We ran PBEsol on In$_4$Ga$_2$AlP$_7$ in R3m, No. 160 (+0.5% uniaxial strain along [1-100]) and found that its hole effective mass (harmonic mean over directions) is 0.184 m0, its E(ε) − E(0) is 0.169 meV per atom and its axial stress under uniaxial loading (tensile positive) is 0.501 GPa. We ran LDA on CdMnSe2 in Cm (+1.6% biaxial strain in the (001) plane) (remark: doubtful) and found that its hole effective mass (harmonic mean over directions) is 0.317 m0. We ran r2SCAN on γ-TeO$_2$ in P2$_1$2$_1$2$_1$, No. 19 and found that its hole effective mass (harmonic mean over directions) is 3.532 m0 and its median optical excitation energy is 6.871 eV. When Rb3TaSe4 in I-43m is calculated with AM05, the hole effective mass (harmonic mean over directions) is 1.264 m0. We ran PBEsol+D3(BJ) on PbCd$_4$S$_5$ in Imm2, No. 44 and found that its hole effective mass (harmonic mean over directions) is 2.020 m0. When C19H14F6N2 in P-1 (at 1.5 GPa) is calculated with rVV10 (remark: doubtful: the cell isn't fully relaxed), the hole effective mass (harmonic mean over directions) is 3.582 m0. When AgTlSiSe$_4$ in I-4, No. 82 is calculated with r2SCAN (remark: doubtful), the hole effective mass (harmonic mean over directions) is 0.404 m0. We ran revTPSS on InGaMgO$_4$ in R3m, No. 160 (remark: doubtful) and found that its hole effective mass (harmonic mean over directions) is 2.770 m0.